First-principles data

Calculations on GaTi3N2 (gallium titanium nitride) (space group P63/mmc) with r²SCAN yield an ω_log (r2SCAN) of 35.5 meV, a r2SCAN London penetration depth λ_L in the clean limit of 90 nm, a r2SCAN superconducting coherence length in the clean limit of 40 nm, a r2SCAN superconducting gap anisotropy on the Fermi surface of 42 % and a λ_ep⟨(ħω)²⟩ with the r²SCAN functional of 1205 meV².